Crystal  Symmetry  System  Functional  Volume [Å³ per atom]
Hf2TiSiO8  I-4m2  at 3 GPa  PET-OMat-S+D3(BJ) (machine-learned potential)  11